Calculated properties

crystal; method; remark; energy barrier for passing through the monolayer from its lowest-energy site [eV]
one Sc atom on a free-standing trigonal-prismatic (1H) MoTe₂ monolayer lacking one Te atom in the upper face and the Te atom directly beneath it; rev-vdW-DF2 on r²SCAN+rVV10 geometries; "not checked against measurements; leaving the opening costs more; at its deepest site the atom has taken the place of one Mo, which it pushed off"; 0.98
single Ir atom on suspended graphene with a one-ring pore (six C atoms removed) and O substituted at its 6 rim sites; rev-vdW-DF2 on r²SCAN+rVV10 geometries; "not checked against measurements; assumes that the spin changes freely; a lower state that displaces an atom of the sheet isn't counted"; 1.70
individual Zr atom on a free-standing graphene membrane with one C vacancy, its 3 undercoordinated neighbours replaced by N; r²SCAN+rVV10; "not checked against measurements; leaving the opening costs more"; 2.03
Bi adatom on suspended single-layer 1H-MoS₂ with a single Re_Mo substitution; RPBE on r²SCAN+rVV10 geometries; "not checked against measurements; assumes that the spin changes freely"; 7.13
V adatom on a free-standing 1T-SnS₂ monolayer with a nearest-neighbour S divacancy across the layer, one vacancy in the top and one in the bottom face; rev-vdW-DF2 on r²SCAN+rVV10 geometries; "not checked against measurements; may not be converged; assumes that the spin changes freely; a lower state that displaces an atom of the sheet isn't counted"; 1.40
one Sc atom on free-standing monolayer 1T-PtS2 with two S vacancies, one in each face and as close as they can be; rev-vdW-DF2 on r²SCAN+rVV10 geometries; "not checked against measurements; the empty opening is metastable; leaving the opening costs more; a lower state that displaces an atom of the sheet isn't counted"; 0.69